Simulation summary

Within HSE06 hybrid DFT, PbSiS4 (space group I-4) is found to have a theoretical VBM–CBM gap of 1.66 eV. fluorite CaF2 (+1% biaxial strain in the (001) plane) was studied in PET-OMat-S+D3(BJ) (machine-learned potential), where its strain energy E_s equals 1.512 meV atom⁻¹ and its average in-plane stress (σ_xx + σ_yy)/2 (tensile > 0) equals 1.749 GPa.